Formula	Symmetry	Case	lab value	Functional	Remark	Surface energy per unit area [J m-2]
4H-indium monoarsenide(10-16) slab	-	-	InAs (F-43m): surface energy = 0.43 J/m² (single crystal, (110) face, indentation)	r²SCAN+rVV10	-	0.77
AlGaRu(110) slab	I4mm, no. 107	-	-	r²SCAN	-	1.66
Ta2CaSr3O9(211) slab	P2_1/c, no. 14	-	-	r²SCAN	-	1.20
VSbI2(0001) slab	P-3m1, no. 164	-	-	r²SCAN+rVV10	-	0.12
V32N3(10-3) slab	P2/m, no. 10	-	-	r²SCAN	-	2.75
monoclinic bismuth scandium oxide(10-1) slab	-	-	-	r²SCAN	-	0.81
Rb2LiLaH6	Fm-3m	(111) surface	-	r²SCAN	-	0.17
CuAgO2(100) slab	C2/m, no. 12	-	-	r²SCAN+U+rVV10	-	0.56
K2Cr4O13	P21/c	(001) surface, no spin	-	r²SCAN	-	0.20
Gd2W4O15	P21/c	(011) surface	-	r²SCAN	-	0.57
Ga3FeZn8O9N3(010) slab	P1, no. 1	-	-	r²SCAN	-	1.20
NiMoP6(001) slab	C2/m, no. 12	-	-	r²SCAN	perhaps lowered by a distortion	0.80
L12 AlCu3(111) slab	-	-	-	r²SCAN	-	1.47
Ta3Zn2Bi3O14(11-20) slab	R-3m, no. 166	-	-	r²SCAN	-	0.80
AlOs4Hf2Sb(001) slab	P4/mmm, no. 123	-	-	r²SCAN	-	2.71
β-gallium monosulfide(0001) slab	-	-	-	r²SCAN	-	0.03
Pb5NaCs6Br18(101) slab	P-1, no. 2	-	-	r²SCAN+rVV10	-	0.25
In2Sc2CuNa3S8(103) slab	P2/m, no. 10	-	-	r²SCAN+rVV10	-	0.55
PbGe7O16	P2	(101) surface	-	r²SCAN	may be polar	0.94
Y2La2CsTe5(10-17) slab	R-3m, no. 166	-	-	r²SCAN+rVV10	-	0.56
barium metaniobate(120) slab	Pbam, no. 55	-	-	r²SCAN	-	0.79
TiAg4Ge3Te8(11-23) slab	R-3m, no. 166	-	-	r²SCAN	-	0.29
Hf5In2B8	P-6m2	(0001) surface	-	r²SCAN	-	0.42
Rb2PdTe2	Immm	(100) surface	-	r²SCAN+rVV10	-	0.44
Cu2NiLa2(20-1) slab	C2/m, no. 12	no spin	-	r²SCAN	-	0.86
RbCd2AlTe4	I-42m	(211) surface	-	r²SCAN+rVV10	perhaps lowered by a distortion	0.29
VFeRuAl	P4/nmm	(113) surface, no spin	-	r²SCAN	-	3.33
GaIrRu3Ge3(11-23) slab	R3, no. 146	-	-	r²SCAN	-	1.74
La3AlO6	Pnma	(010) surface	-	r²SCAN	-	0.93
Li3Mg2Zn2NbS8	P-4	(111) surface	-	r²SCAN	-	0.47
C40 titanium disilicide(0001) slab	-	-	-	r²SCAN	-	1.88
BiBa3N(110) slab	Pm-3m, no. 221	-	-	r²SCAN	-	0.45